First-principles data

the gas-phase dissociative electron attachment e⁻ + IrCp(CO)(N2) → Ir(CO)(N2)⁻ + Cp was studied in r2SCAN-D4//ωB97X-D3(BJ) (remark: not checked against measurements), where its thermochemical threshold energy at 0 K equals 1.61 eV.
Within DFT-LDA, wurtzite GaN co-doped with Mg (16.7% of cation sites) and Zr (16.7% of cation sites) ((0001) film, biaxial strain ε = 0%, one quasi-random cation arrangement in a Ga₃₂Mg₈Zr₈N₄₈ cell) (remark: not checked against measurements) is found to have a longitudinal sound speed along c at open circuit of 6.99 km/s.
A vacancy of O next to a vacancy of Si in alpha-quartz SiO2 in P3221 (charge +1, spin 1/2, about C1 symmetry, nucleus: Si with 4 O at 1.60 to 1.64 Å, 4.33 Å from the atom with the most spin) was studied in r2SCAN on HSE06 geometries (remark: this charge is never the stable one), where its net spin on the atom (in its Voronoi cell) equals -0.001 electrons.
Within r2SCAN + transition-state theory with a kT/h prefactor, vacant O site near the boundary between non-crystalline Al₂O₃ and non-crystalline In₃GaZn₂O₈ (6.7 Å into the amorphous In3GaZn2O8 from interface 2, total charge +2, reaction: H in the O vacancy + H on a nearby anion → the vacancy + H2) (remark: one path at one site in one model; the end differs between HSE06 and r2SCAN; not checked against measurements) is found to have a log10 of the zero-point-corrected reverse rate per second (at 125 °C) of 5.5 and a log10 of the zero-point-corrected reverse rate per second (at 400 °C) of 8.7.